{"formula": "pristine Cu(111)", "case": "surface Cu atom (bonded to 9 Cu, and to Mo of the adsorbate; 0.1 Å below the adsorbate-free surface's top heavy atom; Cu-Cu 2.42 to 2.58 Å, Cu-adsorbate Mo 2.39 Å) beside the adsorbed product of the step MoO2Cl2 → MoOCl2* + O*, adsorption density 1.14 nm⁻²", "xc": "RPBE ΔSCF on r2SCAN+rVV10 geometries", "remark": "its lab check passed, but had no case like this; not fully relaxed in its magnetic state; the product may have lower forms", "Cu 2p3/2 core-level binding energy relative to EF (calibrated against one experimental peak) [eV]": 933.00, "EB(Cu 2p3/2) − EB(substrate Cu 2p3/2) [eV]": 0.19}